DFT results

We ran r²SCAN with a full core hole on an O atom (neighbours Ga at 1.91 Å (which has 3 O), Zn at 2.02 Å (4 O), Zn at 2.07 Å (4 O), Zn at 2.08 Å (4 O); 2.74 Å from the defect) at an O vacancy (charge 0; the missing O was bonded to 2 Ga and 1 Zn; nearest metals Ga at 1.4 Å, Ga at 1.5 Å, Zn at 2.8 Å, In at 2.9 Å and In at 3.4 Å) in InGaZnO4 in the amorphous phase (1 eV broadening, energy scale calibrated to ZnO's measured peak) (remark: not checked against measurements; a learned potential made the glass; includes a lasting rearrangement of the glass) and found that its O K-edge absorption cross section at the 1st of 3 peaks is 1.01 Mb, its oxygen K-edge photoabsorption cross section at peak 2 of 3 is 1.15 Mb and its maximum cross-section of the 3rd of 3 peaks in the O K-edge absorption spectrum is 0.39 Mb.
When the etch step (*O)SiF3 + CF4(g) → *OCF3 + SiF4(g) (CF4 breaking the last Si-O back bond; once the site has reacted with 2 HF) on SiO2(101) surface in the α-cristobalite phase with a silanol number of 4.9 OH/nm² (single silanols) (1.63 nm² cell) is calculated with r²SCAN+rVV10 (remark: so low a frequency is only rough), the lower bound on the imaginary frequency of the transition state is 150 cm^-1.